First-principles data

* dehydrated amorphous SiO₂ with 1.4 free OH groups per nm² and strained, exposed Si atoms, reaction O-H* + SnCl4 → O-SnCl3* + HCl, 1.45 nm² cell, gas at 10 Pa: transition-state theory on optB88-vdW//r²SCAN+rVV10 (remark: r2SCAN+rVV10 missed its lab check on sticking probabilities; one patch of a glass that a learned potential made; the slab has a lower form; with estimated vibrations) log10 of the rate constant of the reaction from the adsorbed state in s⁻¹ (250 °C) 3.7
* amorphous HfO₂ surface with 6.7 OH groups per nm² following the reaction MoOCl₄ → MoOCl₃* + Cl*, reaction MoOCl3* + H2 → MoHCl3(OH)* (with further changes of bonds), 1.19 nm² cell, gas at 10 Pa: transition-state theory on ωB97M-V//r²SCAN+rVV10 (remark: not checked against measurements; one patch of a glass that a learned potential made; other bonds change too; the precursor's own reaction is doubtful; the reference surface relaxed to a lower form; with estimated vibrations) log10 of the rate constant of the reaction from the adsorbed state in s⁻¹ (250 °C) -10.3
* amorphous Al₂O₃ with 7.2 OH/nm², reaction O-H* + Ru(EtCp)(dmpd) → O-Ru(dmpd)* + EtCpH (Ru(EtCp)(dmpd) = (2,4-dimethylpentadienyl)(ethylcyclopentadienyl)ruthenium), 1.11 nm² cell, gas at 10 Pa: transition-state theory on optB88-vdW//r²SCAN+rVV10 (remark: r2SCAN+rVV10 missed its lab check on sticking probabilities; crowded by its periodic images; one patch of a glass that a learned potential made; the slab has a lower form; with estimated vibrations) log10 of the rate constant of the reaction from the adsorbed state in s⁻¹ (250 °C) -3.3
* β-Si₃N₄(0001) with mixed OH/NH termination (6.0 and 6.0 groups per nm², respectively), reaction N-H* + Hf(OiPr)4 → N-Hf(OiPr)3* + iPrOH (Hf(OiPr)4 = tetraisopropoxohafnium), 1.50 nm² cell, gas at 10 Pa: transition-state theory on optB88-vdW//r²SCAN+rVV10 (remark: r2SCAN+rVV10 missed its lab check on sticking probabilities; a lower path may exist; the slab has a lower form; with estimated vibrations) log10 of the rate constant of the reaction from the adsorbed state in s⁻¹ (250 °C) 1.8